orthorhombic scandium rhodium germanide (ScRhGe) (Pnma, orthorhombic)
functional: r2SCAN
imaginary dielectric function ε_2 (interband only) at 0.5 eV: 39
imaginary dielectric function ε_2 (interband only) at 0.75 eV: 33
imaginary dielectric function ε_2 (interband only) at 1 eV: 27
imaginary dielectric function ε_2 (interband only) at 1.25 eV: 27
imaginary dielectric function ε_2 (interband only) at 1.5 eV: 19
imaginary dielectric function ε_2 (interband only) at 2 eV: 17